| compound | system | method | remark | result |
|---|---|---|---|---|
| SiMe3(NHSiMe3) adsorbed on fluorinated monoclinic HfO2(001), with 7.6 bridging F per nm² | molecular adsorbate, areal density 0.95 nm⁻² | HSE06-D3//r²SCAN+rVV10 | not checked against measurements; one of several forms of this termination; the surface is metastable, as it has a lower form | adsorption energy (negative if bound) -1.23 eV |
| pyrrole adsorbed on α-cristobalite SiO2(101) with 2.4 OSiMe3 and 2.4 OH per nm² | molecular adsorbate, areal density 0.61 nm⁻² | RPBE-D3//r²SCAN+rVV10 | not checked against measurements; one of several forms of this termination | adsorption energy (negative if bound) -0.60 eV |
| adsorbed MoOI4 on Si-terminated Mo5Si3(110) | - | RPBE//rev-vdW-DF2 | the same calculation in rev-vdW-DF2 missed its lab check; some starts fell apart, so it may be short-lived | adsorption energy E_ads (negative = bound) -2.35 eV; E_form using solid Mo and HI, H2O and H2 gases as references -3.25 eV |
| H2 adsorbed on bare α-Al2O3(0001) | coverage 0.73 per nm², intact | r²SCAN+rVV10 | - | adsorption energy (negative if bound) -0.23 eV |
| atomic Br adsorbed on Mo(110) precovered with 3.6 Br per nm² | 1.12 nm² cell | RPBE//rev-vdW-DF2 | the same calculation in rev-vdW-DF2 missed its lab check on clean surfaces | adsorption energy E_ads (negative = bound) -3.18 eV; E_ads − E_ads(clean surface), positive if weaker 0.27 eV |
| SiH4 adsorbed on bare tetragonal SrTiO3(001), SrO-ended | coverage 0.83 per nm², intact | rev-vdW-DF2//r²SCAN+rVV10 | not checked against measurements; the real surface's reconstruction is left out | adsorption energy (negative if bound) -1.06 eV |
| CH3/IrSi(011), Si-terminated, axes b < a < c | - | optB88-vdW//rev-vdW-DF2 | the same calculation in rev-vdW-DF2 missed its lab check | adsorption energy E_ads (negative = bound) -2.66 eV; formation energy referenced to gas-phase CH4 and H2 -0.25 eV |
| acetone adsorbed on TiN(111), with a full layer of NH in the places of the next N | molecular adsorbate, areal density 1.08 nm⁻² | rev-vdW-DF2 | not checked against measurements; an idealized termination | adsorption energy (negative if bound) -0.36 eV |
| CH3C(CH2)NH2/Rh(111) adsorption system | - | rev-vdW-DF2 | this method missed its lab check | adsorption energy E_ads (negative = bound) -1.89 eV; formation energy w.r.t. CH4(g) + NH3(g) + H2(g) 1.35 eV |
| H2 adsorbed on a freestanding MoS2 monolayer with one S vacancy per 16 top-layer S sites | molecular adsorbate, areal density 0.72 nm⁻² | ωB97M-V//r²SCAN+rVV10 | not checked against measurements; at best metastable, as a reacted form is lower in r2SCAN+rVV10 | adsorption energy (negative if bound) -0.05 eV |
| SiCl4 on a β-Si3N4(0001) substrate with OH and NH areal densities of 6.0 and 6.0 nm⁻², respectively | molecular adsorbate, areal density 0.67 nm⁻² | CCSD(T)-corrected RPA+rSE//r²SCAN+rVV10 | not checked against measurements; the surface is metastable, as it has a lower form | adsorption energy (negative if bound) -0.36 eV |
| InMe3 adsorbed on Si(100)-(2×1), with one Cl on each dimer atom | molecular adsorbate, areal density 0.85 nm⁻² | r²SCAN+rVV10 | not checked against measurements; at best metastable, as a reacted form is lower in r2SCAN+rVV10 | adsorption energy (negative if bound) -0.42 eV |
| cyclo-C(CH2CH3)CH2CH2CH2CH adsorption structure on Ru(10-11) | - | rev-vdW-DF2 | this method missed its lab check | adsorption energy E_ads (negative = bound) -1.72 eV; formation energy referenced to gas-phase CH4 and H2 4.16 eV |
| Ru(EtCp)2 adsorbed on Ru/Si-terminated CsCl-type RuSi(110) | - | rev-vdW-DF2 | this method missed its lab check | adsorption energy E_ads (negative = bound) -0.90 eV; formation energy, ΔE_form, using solid Ru, CH4 gas and H2 gas as references 13.22 eV |
| atomic O adsorbed on hydroxylated wurtzite ZnO(10-10), with 3.0 terminal OH, 3.0 bridging OH and 3.0 H2O per nm² | coverage of 0.75 nm⁻² | HSE06-D3//r²SCAN+rVV10 | not checked against measurements; at best metastable, as a reacted form is lower in r2SCAN+rVV10; a bond of the surface opens | adsorption energy (negative if bound) -1.60 eV; energy of adsorption from half an isolated O2 molecule 1.12 eV |
| F(ads) on bare IrO2(110), atomic adsorption | coverage of 0.83 nm⁻² | r²SCAN+rVV10 | this method missed its lab check; the thin slab distorts | adsorption energy (negative if bound) -4.28 eV; energy of adsorption from half an isolated F2 molecule -3.42 eV |
| adsorbed TaI4 on Si-terminated TaSi2(10-12) | - | optB88-vdW//rev-vdW-DF2 | the same calculation in rev-vdW-DF2 missed its lab check | adsorption energy E_ads (negative = bound) -3.58 eV; formation energy, ΔE_form, using solid Ta, HI gas and H2 gas as references -5.93 eV |
| MoO2Cl2 adsorbed on GaN(0001) with NH2 on 3/4 of the top Ga atoms and NH3 on the remaining 1/4 | molecular adsorbate, areal density 0.95 nm⁻² | r²SCAN+rVV10 | not checked against measurements; the slab has an unscreened polarization field | adsorption energy (negative if bound) -0.68 eV |
| BH2OC(CH3)(CHC(CH3)(O)) adsorbed on the Cu(111) surface | - | optB88-vdW//rev-vdW-DF2 | the same calculation in rev-vdW-DF2 missed its lab check | adsorption energy E_ads (negative = bound) -0.20 eV; formation energy relative to BH3(g), H2O(g), CH4(g) and H2(g) 3.28 eV |
| cyclo-C(CH3)CH2CH2CH2CH adsorption structure on Ir(111) | - | r²SCAN+rVV10//rev-vdW-DF2 | the same calculation in rev-vdW-DF2 missed its lab check | adsorption energy E_ads (negative = bound) -1.75 eV; formation energy referenced to gas-phase CH4 and H2 4.19 eV |
| HF on Si-terminated tetragonal WSi2(112) | - | r²SCAN+rVV10//rev-vdW-DF2 | the same calculation in rev-vdW-DF2 missed its lab check | adsorption energy E_ads (negative = bound) -0.30 eV |
| SiH4 on an initially clean (010) face of NiSi, orthorhombic Pnma cell, shortest axis b | molecular adsorbate, areal density 0.89 nm⁻² | RPBE | not checked against measurements; the thin slab distorts; the surface is metastable, as it has a lower form; at best metastable, as a reacted form is lower in r2SCAN+rVV10 | adsorption energy (negative if bound) -0.20 eV |
| N2 on Si-terminated tetragonal MoSi2(112) | - | optB88-vdW//rev-vdW-DF2 | the same calculation in rev-vdW-DF2 missed its lab check | adsorption energy E_ads (negative = bound) -0.16 eV; formation energy referenced to gas-phase NH3 and H2 1.39 eV |
| Cl(ads) on bare GaSb(110), atomic adsorption | coverage of 0.63 nm⁻² | RPBE-D3//r²SCAN+rVV10 | the same calculation in r2SCAN+rVV10 missed its lab check; a self-trapped state could be lower; the gap nearly closes, so it's sensitive to the cell and method | adsorption energy (negative if bound) -2.91 eV; energy of adsorption from half an isolated Cl2 molecule -1.61 eV |